Simulation summary

Formula & Space group & Functional & Width of the energy range where the principal components of Re ε differ in sign [eV] & Average interband contribution to Im(ε) in the 800–2500 nm range \\
\hline
Sr2MgAu4In3 & P-4m2 & DFT-r2SCAN & 0.00 & 34 \\